DFT results

HSE06 gives a neutral Fe antisite on the In site (Fe<sub>In</sub>) in In<sub>2</sub>FeO<sub>4</sub> in I4<sub>1</sub>/amd (28-atom supercell) a net spin magnetic moment per cell of 21 Bohr magnetons and a max. atomic spin moment m<sub>s</sub> of 4.202 Bohr magnetons.
PBEsol predicts that a neutral Al interstitial in In2Ga3Al2Sb7 in Imm2 (28-atom cell) (remark: doubtful) has a net spin magnetic moment per cell of 0.100 Bohr magnetons and a max. atomic spin moment m<sub>s</sub> of 0.019 Bohr magnetons.
LDA gives Cs at the Ba position (Cs<sub>Ba</sub>) in BaC<sub>2</sub> in C2/c (with 25% cesium) a net spin magnetic moment per cell of 1 Bohr magnetons and a max. atomic spin moment m<sub>s</sub> of 0.069 Bohr magnetons.
optB86b-vdW predicts that Hg at the In position (Hg<sub>In</sub>) (6-fold site) in hexagonal In<sub>2</sub>ZnS<sub>4</sub> in P-3m1 (substituted fraction x = 1/12) (remark: doubtful: the moment doesn't fit the electron count, so bands are partly filled on this k-mesh) has a net spin magnetic moment per cell of 0.556 Bohr magnetons and a max. atomic spin moment m<sub>s</sub> of 0.063 Bohr magnetons.
r2SCAN predicts that Bi at the Se position (Bi<sub>Se</sub>) in Ni<sub>3</sub>Se<sub>4</sub>O<sub>10</sub>Cl<sub>2</sub> in C2/m (substituted fraction x = 1/8) (remark: not the ground state) has a net spin magnetic moment per cell of 11 Bohr magnetons and a max. atomic spin moment m<sub>s</sub> of 1.652 Bohr magnetons.
N12-SX predicts that Sb substituting for V in Cs2VBr6 in Fm-3m (1 in 4) has a net spin magnetic moment per cell of 4 Bohr magnetons and a max. atomic spin moment m<sub>s</sub> of 1.270 Bohr magnetons.
BEEF-vdW gives Li substituting for Hf in cubic Hf3N4 in I-43d (1 in 12) (remark: doubtful) a net spin magnetic moment per cell of 0.255 Bohr magnetons and a max. atomic spin moment m<sub>s</sub> of 0.038 Bohr magnetons.
PBEsol predicts that Mn at the Cr position (Mn<sub>Cr</sub>) (site 1 of 4) in Cr<sub>3</sub>KS<sub>5</sub> in C2/m (substituted fraction x = 1/12) (remark: not the ground state; doubtful: it relaxed to a cell whose proportions differ from the given one's by over 8%) has a net spin magnetic moment per cell of 36.66 Bohr magnetons and a max. atomic spin moment m<sub>s</sub> of 3.483 Bohr magnetons.
r2SCAN gives Sb at the Te position (Sb<sub>Te</sub>) in CuSrTeF in P4/nmm (substituted fraction x = 1/8) (remark: doubtful) a net spin magnetic moment per cell of 0.333 Bohr magnetons and a max. atomic spin moment m<sub>s</sub> of 0.048 Bohr magnetons.
r2SCAN+rVV10 predicts that a neutral Cd vacancy (site 2 of 8) in Cd8Se5Te3 in P3m1 (48-atom cell) (remark: doubtful) has a net spin magnetic moment per cell of 0.223 Bohr magnetons and a max. atomic spin moment m<sub>s</sub> of 0.082 Bohr magnetons.
r2SCAN predicts that P at the Pb position (P<sub>Pb</sub>) in tetragonal TiPbO<sub>3</sub> in P4mm (substituted fraction x = 1/8) has a net spin magnetic moment per cell of 1 Bohr magnetons and a max. atomic spin moment m<sub>s</sub> of 0.147 Bohr magnetons.
r2SCAN predicts that F at the O position (F<sub>O</sub>) (site 4 of 4) in RuBaO<sub>4</sub> in P2<sub>1</sub>/c (substituted fraction x = 1/16) has a net spin magnetic moment per cell of 7 Bohr magnetons and a max. atomic spin moment m<sub>s</sub> of 0.919 Bohr magnetons.